First-principles data

Within HISS, the C_Si-Cl_i associate in silicon-I (M_tot = 0 μ_B at q = +1, M_tot = 1 μ_B at q = 0) (remark: such values missed their lab check) is found to have a lattice relaxation energy in charge state +1, starting from the relaxed structure of charge state 0 of 0.27 eV, a SHR in charge state +1, from the geometry of charge state 0 of 9.6, an effective phonon frequency ħΩ for charge state +1 in the +1/0 configuration coordinate diagram of 28 meV, an effective phonon frequency ħΩ for charge state 0 in the +1/0 configuration coordinate diagram of 23 meV and a 0 K emission peak width (FWHM) for capture of a VBM hole by the 0 charge state of 0.20 eV.
Within r²SCAN ΔSCF on r²SCAN+rVV10 geometries, a C atom (in a molecule with no bond to the surface; bonded to 3 H and Si; one of 3 alike) of intact adsorbed SiMe3(NMe2) on H_fcc/Ru(0001) at θ_H = 1 (0.99 nm⁻² coverage) (remark: its lab check passed, but had no case like this; the hole is probably overscreened in this small cell) is found to have a C 1s BE (vs. EF, one-point calibration to experiment) of 283.76 eV.
Cl on O's site in amorphous In-Ga-Zn oxide (In:Ga:Zn = 3:2:1) was studied in HISS (remark: a learned potential made the glass; not checked against measurements; some of the neutral vacancies are shallow in r2SCAN, and may ionise in a larger cell), where its standard deviation over sites of the Fermi level, counted upwards from the conduction band minimum, at which the ion takes two electrons and parts into a neutral O vacancy and a distant ion (charge +1) equals 0.32 eV.
a vacuum-separated ZrO2 (001) slab containing 6 cation layers and constructed from the monoclinic structure (space group P21/c) (2×1 cell, bare, 2 Dy_Zr + 1 V_O per 54 Å² cell, dopants in the second cation layer) was studied in one-shot HSE06 on r²SCAN+rVV10 orbitals and geometries (remark: the same calculation in r2SCAN+rVV10 missed its lab check; includes a lasting rearrangement of the host; includes the doped film's leaving its phase with the dopants in the middle), where its E(Dy at site) − E(Dy at mid-film), negative if favorable equals -0.311 eV per Dy.
One impact of a neutral 25 eV He atom on bare W(100) surface (normal incidence, impact parameters 1.45 Å to top-layer W and 1.35 Å to W at depth 1.5 Å, slab at 0 K, depth measured from the topmost host atom, positive inward) was studied in r²SCAN molecular dynamics (remark: one trajectory, not a mean), where its r(projectile–nearest atom) at t = 12.1 fs equals 1.54 angstrom, its r(projectile–nearest atom) at t = 14.4 fs equals 1.39 angstrom, its r(projectile–nearest atom) at t = 25.6 fs equals 1.07 angstrom, its r(projectile–nearest atom) at t = 56.6 fs equals 1.34 angstrom, its r(projectile–nearest atom) at t = 134.8 fs equals 1.84 angstrom and its r(projectile–nearest atom) at t = 258.9 fs equals 1.46 angstrom.
The Ag_Zn-F_O associate in wurtzite zinc oxide (space group P6_3mc) (charge state 0) was studied in r²SCAN (remark: such values missed their lab check), where its initial-state shift in O 1s core-electron binding energy (ΔCEBE) from its perfect-crystal value, for a single atom 4.1 Å from the defect center equals 0.14 eV.
An N atom (bonded to 4 Ga at 1.92 to 1.97 Å; 3.2 Å from the defect's centre; 6.0 Å into the GaN from the interface at the N face (000-1) of GaN) at an N vacancy (charge +1; 6.0 Å into the GaN from the interface at the N face (000-1) of GaN) in a stack of slab of GaN with Si3N4-covered polar faces was studied in HSE06 ΔSCF (remark: atoms' shifts narrowly missed their lab check; one small model of the interface), where its N 1s BE shift vs. the same atom without the defect equals 0.44 eV.
The C_O-Ta_Zr associate in m-zirconia (global-minimum configuration found for each charge state) was studied in HSE (remark: not checked against measurements), where its formation energy change ΔE_form at the VBM for defect charge -1 and a -1.5% hydrostatic change in cell volume equals 37 meV, its formation energy change ΔE_form at the VBM for defect charge -1 and a +1.5% hydrostatic change in cell volume equals -9 meV, its change in defect formation energy at -2% biaxial strain in the (001) plane for charge state -1, with the Fermi level at the VBM equals 95 meV, its change in defect formation energy at +2% biaxial strain in the (001) plane for charge state -1, with the Fermi level at the VBM equals -25 meV, its ΔE^f (q = -1, EF = Ev, σ ∥ [100], ε = -1%) equals 45 meV and its ΔE^f (q = -1, EF = Ev, σ ∥ [100], ε = +1%) equals -38 meV.